First-principles data

crystal, system, functional, remark, result
a-SiO2 slab with 4.1 surface OH per nm², "MoO2Cl2 adsorbed on a full inhibitor layer of bis(dimethylamino)dimethylsilane (bound by SiMe2(NMe2)2 + H* → SiC4H12N* + C2H7N; 2.1 per nm²), less one molecule per cell,, 1.45 nm² cell", HSE06-D3(BJ)//r2SCAN+rVV10, not checked against measurements; a better pose may have been missed; one patch of a glass that a learned potential made; the reference layer relaxed to a lower form; the slab has a lower form, molecular adsorption energy (negative if bound) -0.70 eV
Zr–N bond scission in ZrF3-NHZr(OH)3 (oxidized Zr nitride surface cluster) by aqueous HF in the presence of H3O⁺, "3 further explicit waters, etchant at 1 mol/L, its parts already together, a path on which the metal first binds the new group", LC-ωPBE-D3(BJ)/SMD//B3LYP-D4, "this method missed its lab check; the metal has fewer neighbors than in many solids, so may react far more easily than its film; the metal may hold too few waters; ωB97M-V's barriers on metals are below measured ones; forms with a further bridge, which can be much lower, were left out", "Gibbs energy barrier at 25 °C (largest rise from the reactants or any minimum reached first) 66.4 kJ/mol; log10 of the Eyring rate per bond in s⁻¹ (25 °C, 1 mol/L of preassociated etchant) 1.2"